Computed values

When polar orthorhombic (Pca21) ZrO2 with V on 3.12% of the cation sites and N on 1.56% of the anion sites (stress-free, one quasi-random Zr31VO63N cell, lowest unconstrained path found for polarization reversal in 32 formula units) is calculated with PBEsol (remark: not checked against measurements), the polarisation switching barrier is 30.0 meV per formula unit.
We ran B3LYP-D4/C-PCM on the third transition state in the aqueous cleavage of the Si-B bond of Si(OH)3-BH3⁻ (a cluster model of boron-doped silicon) by F⁻ (3 further explicit waters, etchant at 1 mol/L, dissociative path; at this point: Si-F forms) (remark: continuum solvation is poor at so high a charge) and found that its length of the Si–B bond to the leaving group is 2.780 Å, its magnitude of the unstable-mode frequency is 173 cm⁻¹, its Si-F distance (forming bond) is 2.389 Å and its entering group–reaction centre–leaving group angle is 154 degrees.
We ran r²SCAN+rVV10//rev-vdW-DF2 on the dissociation of adsorbed Si2Cl6 into adsorbed SiCl2SiCl3 and Cl on Si/Ti-terminated C54 TiSi2(131) (a < b < c setting) (remark: not checked against measurements) and found that its ΔE of reaction with adsorbates at infinite separation is -2.55 eV.
We ran HSE06 on a normal Al–O bond near the Al2O3/In0.5Ga0.5As interface on the (110) face (1.8 Å into the amorphous Al2O3 from interface 1, the upper (110) face of In0.5Ga0.5As against Al2O3, total charge 0, reaction: Al-O + H2 → Al-H + H-O) (remark: one path at one site in one model; may include a change elsewhere in the stack; not checked against measurements) and found that its activation energy of the forward reaction is 0.71 eV, its E_a,rev is 0.12 eV and its energy difference between final and initial states, E_f − E_i is 0.59 eV.
We ran LAK on r²SCAN geometries on a Ga atom (bonded to 4 O; to 5 O without the defect; 2.24 Å from the defect) at an O vacancy holding one H (charge -1; as H on metal; the missing O was bonded to 1 In and 2 Ga; nearest metals Ga at 1.6 Å, In at 1.7 Å, Ga at 2.2 Å, Ga at 3.3 Å and In at 3.4 Å) in indium gallium oxide (amorphous, 1 In per 5 Ga) (remark: such values missed their lab check; a learned potential made the glass; metals trap two of the electrons, and in HSE06 such forms are almost never as stable as charge +1; includes a lasting rearrangement of the glass) and found that its C_Q(⁷¹Ga) is 25.1 MHz.
We ran rev-vdW-DF2 on W_6 on OH-covered monoclinic HfO2(-111) (terminal OH: 2.3 nm⁻², bridging OH: 2.3 nm⁻²) (lowest-energy structure found, unreacted with the surface) (remark: the same calculation in r2SCAN+rVV10 missed its lab check; rests on an intact structure that is metastable against reacting with the surface; a lower structure may have been missed) and found that its average adatom–adatom binding energy per atom of the cluster, isolated-adatom reference (positive = attractive) is 3.20 eV, its single-atom removal energy, referenced to an isolated adatom on the surface is 3.98 eV, its energy per atom relative to the bulk metal is 2.84 eV, its cohesive energy per atom of the adsorbed cluster, including its bonding to the surface, vs. free atoms (positive = bound) is 5.89 eV, its reaction energy for dissociation into adsorbed fragments of 4 and 2 atoms is 5.31 eV and its reaction energy for dissociation into adsorbed fragments of 3 and 3 atoms is 5.60 eV.
When the band of the Si-N stretch of NH2 bonded to Si (mixed with the motion of the slab's own bonds; the higher in wavenumber of 2 such; 4 modes per cell) at the reacting site before the step N-H* + SiMe3(NMe2) → N-SiMe3* + HNMe2 on amorphous Si3N4 with 4.3 NH2 and 4.3 NH per nm² (1.2 nm² cell) is calculated with PBEsol (remark: not checked against measurements; one small patch, and a learned potential made the glass), the IR intensity per cell from the dynamic dipole normal to the surface is 47 km/mol.
We ran PBE0-D3(BJ)//ωB97X-D3(BJ) on the bimolecular gas-phase exchange AlH(CH3)2 + SiF4 → AlH(CH3)F + SiF3CH3 (remark: not checked against measurements) and found that its reaction enthalpy ΔH_r (298 K) is -68.9 kJ mol⁻¹.
We ran r²SCAN on HSE06 geometries on the complex formed by O on the N site and the H interstitial in BN (#216) (charge +1, spin 1/2, about C3v symmetry, nucleus: O with 1 H at 1.14 Å and 3 B at 1.58 Å, part of the defect, 1.14 Å from the atom with the most spin) (remark: this charge is never the stable one; in a test radical the isotropic part was over 25% off the all-electron value) and found that its ¹⁷O isotropic hyperfine coupling constant is -182 MHz and its axial component of the ¹⁷O hyperfine tensor, (A∥ − A_iso)/2 is -42.8 MHz.
We ran PBE0-D3(BJ)/SMD//B3LYP-D4 on the Si-Si bond rupture of Si(OH)-Si under attack by HF2⁻ (with NH4⁺) in aqueous solution, at a corner of a ten-atom cage of silicon with H caps, as on a (111) face (cluster model) (microsolvated by 3 additional H2O, c(preassociated etchant) = 1 mol/L, associative path) (remark: this method missed its lab check) and found that its largest free energy barrier at 25 °C measured from the reactants or any preceding minimum is 76.1 kJ mol⁻¹ and its log10 of the Eyring rate constant per bond (s⁻¹) at 25 °C and 1 M preassociated etchant is -0.5.
We ran r2SCAN on a regular Ga-O bond near the interface of amorphous SiO2 on β-Ga2O3(-201) (0.0 Å into the β-Ga2O3 from interface 1, total charge 0, reaction: Ga-O + H2O → Ga-OH + H-O) (remark: one path at one site in one model; the bonds that change differ from those named; not checked against measurements) and found that its activation energy of the forward reaction is 0.39 eV, its E_a,rev is 0.81 eV and its energy difference between final and initial states, E_f − E_i is -0.42 eV.
We ran DD-PBE0 on HSE06 geometries on the complex formed by C on the N site and Zn on the Al site in wurtzite AlN (#186) (charge -1, spin 1/2, about C3v symmetry, nucleus: Al with 4 N at 1.86 to 1.90 Å, 4.89 Å from the atom with the most spin, mean of 3 alike) (remark: the isotropic part lacks core polarization) and found that its a_iso(²⁷Al) is 4.33 MHz and its axial part b of the aluminum-27 hyperfine interaction (A∥ = A_iso + 2b) is 0.81 MHz.
When a Ga atom (bonded to 4 O; 3.57 Å from the defect) at an O vacancy holding one H (charge +1; as H on metal; the missing O was bonded to 2 Ga and 1 Zn; nearest metals Ga at 1.8 Å, Ga at 1.8 Å, Zn at 2.6 Å, Zn at 3.2 Å and Ga at 3.4 Å) in amorphous 1:3:6 indium-gallium-zinc oxide is calculated with r2SCAN (remark: such values missed their lab check; a learned potential made the glass), the C_Q(⁷¹Ga) is 18.2 MHz and the asymmetry parameter of the nuclear quadrupole interaction is 0.53.
We ran rev-vdW-DF2 on an ordered monolayer of the thiol C8H18S (R-SH → RS* + ½ H2, R = octyl) on bare Ni(111) surface (3.85 molecules per square nanometre, with 1 in the computational cell) (remark: this kind of calculation missed its lab check; such tilts were far too large) and found that its chain tilt θ_t away from the perpendicular to the surface is 52 degrees.
We ran r2SCAN on an O atom (bonded to 2 In and 2 Ga; to 1 In and 2 Ga without the defect; 3.24 Å from the defect) at an O vacancy (charge 0; the missing O was bonded to 2 In and 1 Ga; nearest metals Ga at 1.6 Å, In at 1.7 Å, In at 2.7 Å, In at 2.9 Å and Ga at 3.4 Å) in indium gallium oxide (amorphous, 1 In per 2 Ga) (remark: such values missed their lab check; a learned potential made the glass; the sign means little, as η is near 1) and found that its oxygen-17 quadrupolar coupling C_Q is -3.03 MHz and its asymmetry parameter of the nuclear quadrupole interaction is 0.90.
We ran LAK on the N_O substitution in amorphous HfO2 and amorphous SiO2 stacked between TiN(001) electrodes with 1.7 more O atoms per nm² (5.0 Å from the electrode's outer plane at interface 1 (with the amorphous HfO2), in the amorphous HfO2, at a site bonded to 4 Hf, 8.6×10¹³ per cm²) (remark: one site in one model) and found that its q at E_F of the electrode is -1 e, its change in the electrode's Bader electron count caused by the defect is -0.45 and its Bader charge of the N atom is -1.82 e.
When the band of the symmetric N-H stretch of NH2 bonded to Hf and N (one mode per cell) at the reacting site after the step O-HfCl3* + N2H4 → O-HfCl2(NHNH2)* + HCl (earlier: HfCl4 binds at O-H and loses Cl as HCl) on α-cristobalite SiO2(101) with 4.9 single silanols per nm² (1.6 nm² cell) is calculated with PBEsol (remark: not checked against measurements; another conformer than in r2SCAN+rVV10; the product may have lower forms), the IR intensity per cell from the dynamic dipole normal to the surface is 0.8 km/mol.
When a Zn atom (bonded to 4 O; 2.24 Å from the defect) at two interstitial H from a split H2 (charge 0; as one H on metal and a hydroxyl; the metals nearest to either H are Zn at 1.7 Å, Zn at 1.8 Å, Zn at 2.2 Å, In at 2.6 Å and In at 2.8 Å) in amorphous 2:1:3 indium-gallium-zinc oxide is calculated with r2SCAN (remark: such values missed their lab check; a learned potential made the glass), the zinc-67 quadrupolar coupling C_Q is 15.2 MHz and the asymmetry parameter of the nuclear quadrupole interaction is 0.42.
When an isolated 1.84 nm thick (11-20) slab of Co (#194) (15-layer slab) is calculated with RPBE on rescaled PBEsol geometries (remark: not checked against measurements), the excess energy with respect to bulk at 0 K is 0.160 eV atom⁻¹ and the effective surface energy γ_eff at 0 K (excess energy per nominal area) is 2.18 J/m2.
We ran RPBE on Si diffusion along the Σ19 (116)[1-10] symmetric tilt grain boundary in bcc Mo (remark: the same calculation in r2SCAN missed its lab check) and found that its ΔE_seg (reference: most stable solute site in bulk Mo, negative = segregation favored) is -1.49 eV.
We ran HSE06 on r²SCAN geometries on an O atom (bonded to 3 Ga; 1.93 Å from the defect) at an O vacancy holding two H (charge +2; as one H on metal and a hydroxyl; the missing O was bonded to 2 Ga and 1 Zn; nearest metals Ga at 1.8 Å, Ga at 1.9 Å, Zn at 2.6 Å, Ga at 2.9 Å and Ga at 3.7 Å) in amorphous 1:4:1 indium-gallium-zinc oxide (remark: such values missed their lab check; a learned potential made the glass) and found that its oxygen-17 quadrupolar coupling C_Q is 5.19 MHz.
When the gas-phase protolysis Cu(iPr-amd) + CH3CH(CH3)OH → Cu(CH3CH(CH3)O) + HiPr-amd (HiPr-amd: N,N'-diisopropylacetamidine, iPr-amd: N,N'-diisopropylacetamidinate) is calculated with r²SCAN-D4//ωB97X-D3(BJ) (remark: the same calculation in ωB97M-V missed its lab check on transition metals' reaction enthalpies), the reaction enthalpy ΔH_r (298 K) is 43.4 kJ mol⁻¹.
We ran r²SCAN+rVV10 on a SrTiO3–BaZrO3 perovskite superlattice with (111) orientation (layers 1 and 1 cation planes thick, unstressed I-4 cell, pseudo-cubic axes ordered a ≤ b ≤ c) (remark: not checked against measurements; its symmetry isn't settled) and found that its cell parameter a is 4.042 Å, its unit cell parameter b is 4.042 Å, its length of lattice vector c is 4.061 Å, its formula-unit volume is 66.33 Å^3 and its mean metal–anion–metal bridging angle between octahedra is 173.3 degrees.
We ran HSE06 on vanadium on the Ga site in ordered Ga0.125Al0.875N (#8) (atomically ordered alloy) (remark: this method missed its lab check on levels) and found that its zero-phonon line for electron capture in charge state +1 is 2.98 eV, its reorganisation energy λ for electron capture by a centre of charge +1 is 0.83 eV, its average phonon energy for electron capture in charge state +1 is 95 meV, its Huang–Rhys factor (lower bound) for electron capture in the +1 charge state is 8.7, its classical electron capture barrier for charge state +1 is 1.39 eV and its PL peak position for radiative electron capture by the +1 charge state is 2.15 eV.
We ran PBEsol on HSE06 geometries on an O dangling bond (backed by one Si) (charge -1; 5.5 Å into the amorphous SiO2 from the interface; nearest its centre are O at 0.0 Å, Si at 1.5 Å and O at 2.7 Å) in a stack of SiO2 on Si0.5Ge0.5(001) strained to Si (remark: atoms' shifts narrowly missed their lab check; one small model of the interface; the alloy is an ordered stand-in) and found that its initial-state O 1s BE with the defect minus that without it, for one atom 0.0 Å from the defect center is -4.05 eV, its initial-state Si 2p BE with the defect minus that without it, for one atom 1.5 Å from the defect center is -2.50 eV, its initial-state O 1s BE shift due to the defect for the atom with the 3rd highest of 3 distinct values 2.7 Å from its center is -1.50 eV, its initial-state O 1s BE shift due to the defect for the atom with the 2nd highest of 3 distinct values 2.7 Å from its center is -1.44 eV, its initial-state O 1s core-electron binding energy shift (ΔCEBE) induced by the defect on one atom lying 2.7 Å from its centre, the highest in value of 3 classes at that radius is -1.35 eV and its initial-state O 1s BE with the defect minus that without it, for one atom 3.0 Å from the defect center is -1.24 eV.
When a C atom (in C5H7O2; bonded to 3 H and C; one of 2 alike) of reacted acetylacetone (enol) (split into C5H7O2 (on La) and H (on O)) on bare (0001)-oriented slab of hexagonal La2O3 (adsorbate coverage of 0.83 per nm²) is calculated with PBEsol ΔSCF on r²SCAN+rVV10 geometries (remark: its lab check passed, but had no case like this; other products may be lower; a little less sure, as it converged slowly), the BE(C 1s) relative to E_vac of the surface prior to adsorption (single-line experimental calibration) is 289.87 eV.
We ran PBEsol on Bi_6/1T-SnS2 (monolayer) (lowest-energy structure found, unreacted with the surface) (remark: the same calculation in r2SCAN+rVV10 missed its lab check; the intact adatom is only metastable) and found that its average adatom–adatom binding energy per atom of the cluster, isolated-adatom reference (positive = attractive) is 1.12 eV and its single-atom removal energy, referenced to an isolated adatom on the surface is 1.05 eV.
When In segregant at the Ti-terminated Mo(110)/TiN(111) coincidence interface (solute coverage 1 atom per 0.98 nm², 14:13 coincidence cell, 0.8° rotation, TiN strained 0.2% and -2.7%) is calculated with PBEsol (remark: not checked against measurements; an idealized interface, with no sites tried inside the TiN), the min E_seg vs. substitutional solute in bulk Mo (E_seg < 0: segregation favored) is -0.61 eV.
We ran r²SCAN+rVV10 on a Zn atom (in C2H5Zn; bonded to C, and to Si of the surface) of the adsorbed product of the step Si-H* + ZnEt2 → Si-ZnEt* + C2H6 on H/Si0.5Ge0.5(100)-(2×1) with two H per dimer, one on each atom (adsorbate coverage of 0.82 per nm²) (remark: one random arrangement of the alloy; the product may have lower forms) and found that its bond length d(Zn-C) is 1.94 Å, its adsorbate–surface Zn–Si bond length is 2.33 Å and its height relative to the topmost heavy atom of the surface before adsorption is 2.0 Å.
We ran r²SCAN+rVV10 on the reaction SnH3* + H* → SnH2* + H2(g) (elimination from an adsorbed fragment; the group's H leaves with the other site's H) at the two atoms of one dimer (Si-SnH3 and Si-H) on otherwise hydrogen-terminated Si(001)-2×1 surface (lateral cell size 2.36 nm²) and found that its ΔE_ZPE for the activation barrier is -0.10 eV.
We ran optB88-vdW//rev-vdW-DF2 on N2H4* → NH2NH* + H* on Ru(0001) at a TMM precoverage of 2.9 nm⁻² (1.02 nm² cell, tmm: trimethylenemethane) (remark: the same calculation in rev-vdW-DF2 missed its lab check on clean surfaces' barriers; any barrier to entering the layer is left out) and found that its E_TS relative to the gas-phase reactant is 0.17 eV.
We ran HSE06 on r²SCAN geometries on an O atom (bonded to 2 Ga and 1 Zn; 3.23 Å from the defect) at interstitial H (charge -1; as a hydroxyl; nearest metals Zn at 2.2 Å, Zn at 2.4 Å, Ga at 2.5 Å, Ga at 3.0 Å and Ga at 3.0 Å) in amorphous Ga-Zn oxide (Ga:Zn = 1:1) (remark: such values missed their lab check; a learned potential made the glass; metals trap two of the electrons; includes a lasting rearrangement of the glass) and found that its oxygen-17 quadrupolar coupling C_Q is 4.91 MHz.